Task: estimate the r2SCAN result for Sr$_{2}$Mg$_{2}$CuP$_{3}$ in P6$_{3}$/mmc, #194.
Answer: total magnetic moment per atom 0.00 μB per atom

Task: estimate the r2SCAN result for BaRuRhB$_{2}$ in I$\bar{4}$m2, #119.
Answer: total magnetic moment per atom 0.00 μB per atom

Task: estimate the r2SCAN+U result for Rb$_{2}$LiFeF$_{6}$ in Fm$\bar{3}$m, #225.
Answer: total magnetic moment per atom 0.00 μB per atom

Task: estimate the r2SCAN result for YNiIn2 in Cmcm.
Answer: total magnetic moment per atom 0.00 μB per atom

Task: estimate the r2SCAN result for Y$_{2}$SI in R$\bar{3}$m, #166.
Answer: total magnetic moment per atom 0.00 μB per atom

Task: estimate the r2SCAN result for Ti$_{5}$Si$_{3}$N in P6$_{3}$/mcm, #193.
Answer: total magnetic moment per atom 0.00 μB per atom

Q: What does PBEsol give for hexagonal BaLaAgCl6 in P-6, no. 174?
A: The total magnetic moment per atom is 0.00 μB per atom.

Q: What does r2SCAN+rVV10 give for K$_{2}$Ta$_{2}$NiAs$_{4}$ in C222, #21?
A: The total magnetic moment per atom is 0.00 μB per atom.

Task: estimate the HSE06 result for scheelite SrWO4 in I41/a.
Answer: total magnetic moment per atom 0.00 μB per atom

Q: What does r2SCAN give for monoclinic DyB3O6 in C2 (remark: 4f moments left out)?
A: The total magnetic moment per atom is 0.00 μB per atom.

Task: estimate the r2SCAN+rVV10 result for Bi$_{2}$CI$_{2}$ in P$\bar{3}$m1, #164.
Answer: total magnetic moment per atom 0.00 μB per atom

Q: What does r2SCAN+rVV10 give for RbAu in Pm$\bar{3}$m, #221?
A: The total magnetic moment per atom is 0.00 μB per atom.

Q: What does r2SCAN give for LiCa2Pd2 in Immm?
A: The total magnetic moment per atom is 0.00 μB per atom.

Task: estimate the r2SCAN result for OsAl$_{2}$ in I4/mmm, #139.
Answer: total magnetic moment per atom 0.00 μB per atom

Q: What does r2SCAN give for Ca$_{2}$PdBN$_{2}$ in P4/mmm, #123?
A: The total magnetic moment per atom is 0.00 μB per atom.

Task: estimate the r2SCAN+rVV10 result for Heusler ScAg$_{2}$In.
Answer: total magnetic moment per atom 0.00 μB per atom